Simulation summary

* the aqueous cleavage of the Si-Si bond of Si(OSiH3)3-SiH3 (a cluster model of silicon under its native oxide) by water, 3 further explicit waters, in pure water, associative path: LC-ωPBE-D3(BJ)/SMD//B3LYP-D4 (remark: this method missed its lab check; in ωB97M-V/SMD it lies below a neighboring minimum, so is no barrier from that side) Gibbs energy of the fourth transition state relative to the separated reactants (2 H transfers, 25 °C) 88.7 kJ/mol
* the aqueous cleavage of the Si-N bond of Si(NH2)2F-NHSiH3 (a cluster model of silicon nitride) by acetic acid, 3 further explicit waters, etchant at 1 mol/L, associative path: ωB97M-V/C-PCM//B3LYP-D4 (remark: this method missed its lab check) Gibbs energy of the fourth transition state relative to the separated reactants (Si-O forms, 25 °C) -1.0 kJ/mol, Gibbs energy of the fourth intermediate relative to the separated reactants (adduct, 25 °C) -28.6 kJ/mol, Gibbs energy of the fifth intermediate relative to the separated reactants (adduct, 25 °C) 7.0 kJ/mol, Gibbs energy of the sixth transition state relative to the separated reactants (H transfer, 25 °C) 8.6 kJ/mol, Gibbs energy of the sixth intermediate relative to the separated reactants (adduct, 25 °C) 1.2 kJ/mol, Gibbs energy of the seventh transition state relative to the separated reactants (Si-N breaks, 25 °C) 13.4 kJ/mol
* aqueous HF + HCl etch step that breaks the Si-O bond of the SiO2 model cluster SiF3-OSi(OH)3, 3 extra explicit H2O, [preassociated etchant] = 1 M, associative mechanism: r²SCAN-D4/SMD//B3LYP-D4 (remark: this method missed its lab check) Gibbs energy of the fourth transition state relative to the separated reactants (Si-O breaks, 25 °C) 23.3 kJ/mol, Gibbs energy of the product complex relative to the separated reactants (25 °C) 19.2 kJ/mol
* breaking of the Si-O bond in a cluster model of SiO2, SiF3-OSiF3, on reaction with HF2⁻ in the aqueous phase, extra explicit waters: 3, etchant: 1 M, mechanism: associative: LC-ωPBE-D3(BJ)/SMD//B3LYP-D4 (remark: this method missed its lab check) Gibbs energy of the fourth transition state relative to the separated reactants (Si-F forms and H transfer, 25 °C) -22.4 kJ/mol, Gibbs energy of the fourth intermediate relative to the separated reactants (adduct, 25 °C) -55.0 kJ/mol, Gibbs energy of the fifth transition state relative to the separated reactants (Si-O breaks and H transfer, 25 °C) -36.5 kJ/mol, Gibbs energy of the product complex relative to the separated reactants (25 °C) -63.0 kJ/mol
* the aqueous cleavage of the In-As bond of In(OH)2(H2O)-AsH2 (a cluster model of InAs) by H2SO4, 3 further explicit waters, etchant at 1 mol/L, its parts already together, a path on which the metal first binds the new group: ωB97M-V/C-PCM//B3LYP-D4 (remark: this method missed its lab check; no saddle was found, so a constrained structure stands in for it; includes the metal's uptake of water; the metal may hold too few waters) Gibbs energy of the fourth transition state relative to the separated reactants (In-As breaks, 25 °C) -26.6 kJ/mol
* aqueous-phase rupture of the Ge–O linkage in GeF3-OSiH3, a cluster mimicking the oxide on SiGe, by the OH⁻ anion, extra explicit waters: 3, etchant: 1 M, mechanism: associative: LC-ωPBE-D3(BJ)/SMD//B3LYP-D4 (remark: this method missed its lab check) Gibbs energy of the fourth transition state relative to the separated reactants (Ge-O breaks, 25 °C) -88.7 kJ/mol, Gibbs energy of the product complex relative to the separated reactants (25 °C) -107.1 kJ/mol
* the aqueous cleavage of the Si-N bond of Si(NH2)2F-N(SiH3)2 (a cluster model of silicon nitride) by H3PO4, 3 further explicit waters, etchant at 1 mol/L, associative path: PBE0-D3(BJ)/SMD//B3LYP-D4 (remark: this method missed its lab check; in ωB97M-V/SMD it lies below a neighboring minimum, so is no barrier from that side) Gibbs energy of the fourth transition state relative to the separated reactants (H transfer, 25 °C) -72.1 kJ/mol
* aqueous cleavage of the Si-O bond of SiF3-OSi(CH3)3 (a cluster model of a silylated oxide or low-k film) by acid hydrolysis with H3O⁺, extra explicit waters: 3, etchant: 1 M, mechanism: associative: ωB97M-V/SMD//B3LYP-D4 (remark: this method missed its lab check; the vibrations don't confirm a saddle) Gibbs energy of the fourth transition state relative to the separated reactants (Si-O breaks, 25 °C) 72.9 kJ/mol
* the aqueous cleavage of the Si-N bond of Si(NH2)2-NH in the ring Si(NH2)2NH(SiH2NH)2 (a cluster model of silicon nitride) by OH⁻, 3 further explicit waters, etchant at 1 mol/L, associative path: ωB97M-V/SMD//B3LYP-D4 (remark: this method missed its lab check) Gibbs energy of the fourth transition state relative to the separated reactants (Si-N breaks and 2 H transfers, 25 °C) 69.3 kJ/mol, Gibbs energy of the product complex relative to the separated reactants (25 °C) -29.7 kJ/mol
* the aqueous cleavage of the Si-N bond of SiF3-NHSiH3 (a cluster model of silicon nitride) by F⁻, 3 further explicit waters, etchant at 1 mol/L, associative path: ωB97M-V/C-PCM//B3LYP-D4 (remark: this method missed its lab check) Gibbs energy of the fourth transition state relative to the separated reactants (Si-N breaks, 25 °C) -40.4 kJ/mol, Gibbs energy of the product complex relative to the separated reactants (25 °C) -59.1 kJ/mol
* aqueous-phase Si–N bond cleavage by H2O, aided by ethylenediamine, in the SiN_x model cluster Si(NH2)2F-NHSiH3, extra explicit waters: 3, etchant: 1 M, mechanism: associative: ωB97M-V/SMD//B3LYP-D4 (remark: this method missed its lab check; in ωB97M-V/SMD it lies below a neighboring minimum, so is no barrier from that side) Gibbs energy of the fourth transition state relative to the separated reactants (Si-N breaks, 25 °C) 15.3 kJ/mol
* aqueous cleavage of the Si-O bond of Si(OSi(OH)3)2F-OSi(OH)3 (a cluster model of SiO2) by water, microsolvated by 3 additional waters, in pure water, associative channel: ωB97M-V/SMD//B3LYP-D4 (remark: this method missed its lab check) Gibbs energy of the fourth transition state relative to the separated reactants (Si-O breaks, 25 °C) 48.8 kJ/mol, Gibbs energy of the product complex relative to the separated reactants (25 °C) 19.5 kJ/mol
* breaking of the Si-O bond in a cluster model of SiO2, SiF3-OSiH3, on reaction with H2F3⁻ in the aqueous phase, extra explicit waters: 3, etchant: 1 M, mechanism: associative: ωB97M-V/C-PCM//B3LYP-D4 (remark: this method missed its lab check) Gibbs energy of the fourth transition state relative to the separated reactants (Si-O breaks, 25 °C) -7.9 kJ/mol, Gibbs energy of the product complex relative to the separated reactants (25 °C) -26.4 kJ/mol
* Ge(OH)2F–OGe(OH)3 + H3O⁺(aq) (Ge–O acid hydrolysis, GeO2 cluster model), extra explicit waters: 3, etchant: 1 M, mechanism: associative: LC-ωPBE-D3(BJ)/SMD//B3LYP-D4 (remark: this method missed its lab check; probably too high, as the hydronium must stay beside the bond) Gibbs energy of the fourth transition state relative to the separated reactants (Ge-O breaks, 25 °C) 53.7 kJ/mol, Gibbs energy of the product complex relative to the separated reactants (25 °C) 39.0 kJ/mol
* the aqueous cleavage of the Si-O bond of SiF3-OSO2OH (a cluster model of SiO2 in sulfuric acid) by F⁻, 3 further explicit waters, etchant at 1 mol/L, associative path: PBE0-D3(BJ)/SMD//B3LYP-D4 (remark: this method missed its lab check) Gibbs energy of the fourth transition state relative to the separated reactants (Si-O breaks, 25 °C) -102.8 kJ/mol, Gibbs energy of the product complex relative to the separated reactants (25 °C) -135.4 kJ/mol
* F⁻-induced Si–N bond scission in Si(NH2)2F-NHSiH3 (a cluster representing silicon nitride) in water, extra explicit waters: 2, etchant: 1 M, mechanism: associative: ωB97M-V/C-PCM//B3LYP-D4 (remark: this method missed its lab check; in ωB97M-V/SMD it lies below a neighboring minimum, so is no barrier from that side) Gibbs energy of the fourth transition state relative to the separated reactants (H transfer, 25 °C) 54.2 kJ/mol
* rupture of the silicon–oxygen bond of the low-k organosilicate model compound Si(CH3)(OH)2-OSi(OH)3 by the combined action of HF and H3O⁺ in an aqueous medium, 3 extra explicit H2O, [preassociated etchant] = 1 M, associative mechanism: ωB97M-V/C-PCM//B3LYP-D4 (remark: this method missed its lab check) Gibbs energy of the fourth transition state relative to the separated reactants (Si-O breaks, 25 °C) 41.5 kJ/mol, Gibbs energy of the product complex relative to the separated reactants (25 °C) 9.9 kJ/mol
* aqueous cleavage of the Si-O bond of SiF3-OAs(OH)2 (a cluster model of arsenic-doped oxide) by water (helped by H3PO4), extra explicit waters: 3, etchant: 1 M, mechanism: associative: LC-ωPBE-D3(BJ)/SMD//B3LYP-D4 (remark: this method missed its lab check; in ωB97M-V/SMD it lies below a neighboring minimum, so is no barrier from that side) Gibbs energy of the fourth transition state relative to the separated reactants (Si-O breaks, 25 °C) 29.1 kJ/mol
* breaking of the Si-O bond in a cluster model of SiO2, SiF3-OSiH3, on reaction with NH2O⁻ in the aqueous phase, extra explicit waters: 3, etchant: 1 M, mechanism: associative: ωB97M-V/C-PCM//B3LYP-D4 (remark: this method missed its lab check) Gibbs energy of the fourth transition state relative to the separated reactants (Si-O forms, 25 °C) -44.7 kJ/mol, Gibbs energy of the fourth intermediate relative to the separated reactants (adduct, 25 °C) -83.7 kJ/mol, Gibbs energy of the fifth transition state relative to the separated reactants (Si-O breaks and H transfer, 25 °C) -33.8 kJ/mol, Gibbs energy of the product complex relative to the separated reactants (25 °C) -69.3 kJ/mol
* wet-etch step in which aqueous F⁻ breaks the Si-O bond of the SiO2 cluster model SiF3-OSiH3, extra explicit waters: 3, etchant: 1 M, mechanism: associative: PBE0-D3(BJ)/SMD//B3LYP-D4 (remark: this method missed its lab check) Gibbs energy of the fourth transition state relative to the separated reactants (Si-O breaks, 25 °C) 4.7 kJ/mol, Gibbs energy of the product complex relative to the separated reactants (25 °C) -20.6 kJ/mol
* wet-etch reaction in which aqueous HF2⁻ breaks the Si-Si bond of silicon modeled as a SiHF2-SiH3 cluster, extra explicit waters: 3, etchant: 1 M, mechanism: associative: r²SCAN-D4/SMD//B3LYP-D4 (remark: this method missed its lab check; in ωB97M-V/SMD it lies below a neighboring minimum, so is no barrier from that side) Gibbs energy of the fourth transition state relative to the separated reactants (2 H transfers, 25 °C) 2.9 kJ/mol
* H2PO4⁻-assisted hydrolysis of the Si–N bond in SiF3-NHSiH3 (a silicon nitride cluster model) in aqueous solution, extra explicit waters: 3, etchant: 1 M, mechanism: associative: LC-ωPBE-D3(BJ)/SMD//B3LYP-D4 (remark: this method missed its lab check; in ωB97M-V/SMD it lies below a neighboring minimum, so is no barrier from that side) Gibbs energy of the fourth transition state relative to the separated reactants (H transfer, 25 °C) -44.6 kJ/mol, Gibbs energy of the seventh transition state relative to the separated reactants (H transfer, 25 °C) -39.9 kJ/mol
* aqueous cleavage of the Si-Si bond of SiH(OSiH3)2-SiH3 (a cluster model of silicon's native oxide) by F⁻, extra explicit waters: 3, etchant: 1 M, mechanism: associative: DLPNO-CCSD(T)/CBS//B3LYP-D4 plus ωB97M-V/SMD solvation (remark: this method missed its lab check) Gibbs energy of the fourth transition state relative to the separated reactants (H transfer, 25 °C) 62.4 kJ/mol, Gibbs energy of the product complex relative to the separated reactants (25 °C) -83.3 kJ/mol
* Si-N bond breaking by acid hydrolysis (H3O⁺ in water, Si3N4 cluster model Si(NH2)3-N(SiH3)2), extra explicit waters: 3, etchant: 1 M, mechanism: associative: ωB97M-V/SMD//B3LYP-D4 (remark: this method missed its lab check; in ωB97M-V/SMD it lies below a neighboring minimum, so is no barrier from that side) Gibbs energy of the fourth transition state relative to the separated reactants (H transfer, 25 °C) -20.6 kJ/mol
* the aqueous cleavage of the Si-N bond of Si(NHSiH3)2F-NHSiH3 (a cluster model of silicon nitride) by water (helped by ethylenediamine), 3 further explicit waters, etchant at 1 mol/L, associative path: r²SCAN-D4/SMD//B3LYP-D4 (remark: this method missed its lab check) Gibbs energy of the fourth transition state relative to the separated reactants (Si-N breaks and H transfer, 25 °C) 4.9 kJ/mol, Gibbs energy of the product complex relative to the separated reactants (25 °C) -24.1 kJ/mol
* the aqueous cleavage of the Si-Si bond of SiHF2-SiH3 (a cluster model of silicon) by F⁻, 3 further explicit waters, etchant at 1 mol/L, associative path: DLPNO-CCSD(T)/CBS//B3LYP-D4 plus ωB97M-V/SMD solvation (remark: this method missed its lab check; in ωB97M-V/SMD it lies below a neighboring minimum, so is no barrier from that side) Gibbs energy of the fourth transition state relative to the separated reactants (2 H transfers, 25 °C) 37.3 kJ/mol
* H2PO4⁻-assisted hydrolysis of the Si–N bond in Si(NH2)3-N(SiH3)2 (a silicon nitride cluster model) in aqueous solution, extra explicit waters: 3, etchant: 1 M, mechanism: associative: r²SCAN-D4/SMD//B3LYP-D4 (remark: this method missed its lab check) Gibbs energy of the fourth transition state relative to the separated reactants (Si-N breaks, 25 °C) 17.0 kJ/mol, Gibbs energy of the product complex relative to the separated reactants (25 °C) -76.8 kJ/mol
* Si(NH2)F2-N(SiH3)2 + H3PO4 reaction in water (Si–N bond breaking, silicon nitride cluster model), extra explicit waters: 3, etchant: 1 M, mechanism: associative: r²SCAN-D4/SMD//B3LYP-D4 (remark: this method missed its lab check) Gibbs energy of the fourth transition state relative to the separated reactants (H transfer, 25 °C) -28.4 kJ/mol, Gibbs energy of the fourth intermediate relative to the separated reactants (adduct, 25 °C) -32.3 kJ/mol, Gibbs energy of the fifth transition state relative to the separated reactants (H transfer, 25 °C) -27.7 kJ/mol, Gibbs energy of the fifth intermediate relative to the separated reactants (adduct, 25 °C) -38.2 kJ/mol, Gibbs energy of the sixth transition state relative to the separated reactants (Si-N breaks, 25 °C) -22.8 kJ/mol, Gibbs energy of the product complex relative to the separated reactants (25 °C) -56.4 kJ/mol
* aqueous-phase attack of the HF2⁻ ion that cleaves the Si–N bond of Si(NH2)2F-NHSiH3 (a cluster representing silicon nitride), extra explicit waters: 2, etchant: 1 M, mechanism: associative: ωB97M-V/C-PCM//B3LYP-D4 (remark: this method missed its lab check; in ωB97M-V/SMD it lies below a neighboring minimum, so is no barrier from that side) Gibbs energy of the fourth transition state relative to the separated reactants (H transfer, 25 °C) 17.6 kJ/mol
* the aqueous cleavage of the Si-Si bond of Si(OH)F2-SiH3 (a cluster model of silicon) by HF2⁻, 3 further explicit waters, etchant at 1 mol/L, associative path: LC-ωPBE-D3(BJ)/SMD//B3LYP-D4 (remark: this method missed its lab check; in ωB97M-V/SMD it lies below a neighboring minimum, so is no barrier from that side) Gibbs energy of the fourth transition state relative to the separated reactants (H transfer, 25 °C) 48.6 kJ/mol, Gibbs energy of the fifth transition state relative to the separated reactants (2 H transfers, 25 °C) 46.9 kJ/mol
* aqueous-phase attack of the HF2⁻ ion that cleaves the Si–N bond of Si(NH2)2(OH)-N(SiH3)2 (a cluster representing silicon nitride), extra explicit waters: 3, etchant: 1 M, mechanism: associative: LC-ωPBE-D3(BJ)/SMD//B3LYP-D4 (remark: this method missed its lab check) Gibbs energy of the fourth transition state relative to the separated reactants (Si-N breaks, 25 °C) 46.2 kJ/mol, Gibbs energy of the product complex relative to the separated reactants (25 °C) -43.2 kJ/mol
* aqueous SiH2(NH2)-NHSiH3 + H2O reaction (Si–N cleavage, cluster model of hydrogen-rich nitride or polysilazane), microsolvated by 3 additional waters, in pure water, associative channel: PBE0-D3(BJ)/SMD//B3LYP-D4 (remark: this method missed its lab check; no saddle was found, so a constrained structure stands in for it) Gibbs energy of the fourth transition state relative to the separated reactants (Si-N breaks, 25 °C) 6.7 kJ/mol